Computed values

According to ωB97X-D3(BJ), the gas-phase reaction Ru(C2H5)Cp(CO) + Si(OH)(CH3)(OSiH3)2 → RuH(OSi(CH3)(OSiH3)2)(C2H5)Cp(CO) (second reactant: a molecular model of a silanol beside a methyl; surface modeled: a low-k organosilicate) has a S(TS) − S(separated reactants) at 298 K and 1 bar on the singlet spin surface of -212.0 J/(mol K) and a ZPVE term in the enthalpy barrier for the singlet channel with respect to infinitely separated reactants of -1.0 kJ mol⁻¹.